Formula, Symmetry, Functional, Volume [Å³ per atom]
IrCr, P4/mmm, r²SCAN, 12.9
Hf2ZrSe6, Cm, r²SCAN, 25.8
In2NP, P3m1, BEEF-vdW, 21.2
BiNb2Na3O9, P-3m1, HSE, 12.6